Computed values

Calculations on gaseous O3 (name: ozone) with PBE0-D3(BJ)//ωB97X-D3(BJ) (remark: not checked against measurements) yield an EA_v of 2.13 eV and a vertical detachment energy of the anion of 2.49 eV.
Calculations on a carbon-on-antimony substitution (CSb) in orthorhombic antimony selenide (Pnma, orthorhombic) (on the 4c site with 5 Se neighbours at a mean 2.84 Å) with DFT-HSE06 (remark: not checked against measurements) yield a ZPL energy for hole capture by the -1 charge state of 1.29 eV.
Calculations on a surface Ru atom (bonded to 9 Ru, and to 2 O of the adsorbate; 0.1 Å above the adsorbate-free surface's top heavy atom; one of 2 alike) beside intact adsorbed RuO4 on Ru(0001) (clean surface) (coverage 0.99 per nm²) with r2SCAN+rVV10 (remark: partly dissociated, with a bond stretched by over 18%; at best metastable, as a reacted form is lower) yield a lower end of the Ru–Ru bond-length range of 2.60 angstrom, a max. Ru-Ru bond distance of 2.89 angstrom, a d_min(Ru_surf–O_ads) of 2.03 angstrom and a d_max(Ru–O_ads) of 2.06 angstrom.
Calculations on gaseous SiF2(OtBu)⁺ (cation of: (tert-butoxo)difluorosilicon) with ωB97M-V//ωB97X-D3(BJ) yield a spin degeneracy of the electronic ground state of 1.